Computed values

[DFT-r2SCAN] a-InGaZnO4 model prepared by cooling at 3 K/ps, O atom (bonded to 1 In, 2 Ga and 1 Zn; 3.28 Å from the defect) at interstitial H (charge -1; as H on metal; nearest metals Zn at 1.6 Å, Ga at 2.0 Å, Zn at 2.2 Å, Zn at 2.8 Å and Ga at 2.9 Å) (remark: such values missed their lab check; a learned potential made the glass; usually not the lowest form at this charge): ¹⁷O quadrupolar coupling constant C_Q = -3.62 MHz, EFG asymmetry parameter η = 0.36